revPBE gives Hf₄C₃Si (space group #194) (remark: doubtful: it includes the strain energy of another functional's geometry) a formation energy of -0.93 eV/atom.

r2SCAN predicts that PtCo₂NiSi₈ (space group #12) has a formation energy of -0.43 eV/atom.

r2SCAN gives Al₄PSb₃ (space group #8) (remark: doubtful: it includes the strain energy of another functional's geometry) a formation energy of -0.33 eV/atom.

PW91 gives Ni2In-type CaH2 (space group P63/mmc) (remark: doubtful: it includes the strain energy of another functional's geometry) a formation energy of -0.54 eV/atom. Experiment gives CaH2 (Pnma) a formation enthalpy of -186.2 kJ/mol, or -0.6433 eV/atom (298 K).

rev-vdW-DF2 predicts that a two-dimensional crystal of HfSnS₃Se (remark: doubtful: it includes the strain energy of another functional's geometry) has a formation energy of -0.91 eV/atom.

PBE+U predicts that Co₂NiBi₆O₁₈ (space group #150) has a formation energy of -1.31 eV/atom.

LDA predicts that SnSi₅ (space group #119) has a formation energy of 0.09 eV/atom.

RPBE+D3 predicts that AlGa₅N₆ (space group #187) (remark: doubtful: it includes the strain energy of another functional's geometry) has a formation energy of 0.01 eV/atom.

optB88-vdW predicts that Ba₂HgCoO₄ (space group #123) (remark: doubtful: it includes the strain energy of another functional's geometry) has a formation energy of -2.07 eV/atom.

PET-MAD-S 1.6 (machine-learned potential) predicts that Cd₅S₄Se (space group #119) has a formation energy of -0.81 eV/atom.

PBE gives LaCuZr2O6 (space group P4/mmm) a formation energy of -2.73 eV/atom.

PBE predicts that CoV2 (space group Fm-3m) has a formation energy of 0.34 eV/atom.